Calculated properties

MACE-MPA-0 (machine-learned potential) gives Si₃P₄ (space group Fd3̄m) an average volume per atom of 17.3 A^3/atom.